Calculations on ordered MgSn0.5Ge0.5O3 (R3) with PBE yield an average electron effective mass of 0.30 m_0.
Calculations on YPb3 (Pm-3m) with optB88-vdW (remark: doubtful) yield a density of electronic states g(E) within roughly 0.2 eV on either side of the Fermi level of 0.577 states/eV per atom.
Calculations on Li4WO4 (I4/m) with PET-OMAD-S (machine-learned potential) yield a bulk modulus of 96 GPa.
Calculations on Co3Fe (Pm-3m) with revPBE yield a heat of formation of 0.01 eV/atom.
Calculations on ordered InP0.625As0.375 (Pm) with PBE yield a crystallographic density Dx of 4.885 g/cc, an average nearest-neighbor distance of 2.597 angstrom, a lattice parameter a of 7.390 angstrom, a b lattice parameter of 4.265 angstrom, a c-axis length of 14.00 angstrom and a conventional unit-cell parameter β of 90.01 °.
Calculations on CdZnO2 (P-4m2) with PET-OMAD-S (machine-learned potential) yield a min. optical phonon freq. at Γ (imag. as negative) of 94.19 cm^-1.
Calculations on Rb2MnFe3F10 (P-1) with r2SCAN yield a max. atomic spin moment ms of 4.610 Bohr magnetons.
With r2SCAN, we obtain for MgCuO2 (P-6m2) (+1% biaxial strain in the (0001) plane) an atomic volume of 11.0 Å³/atom.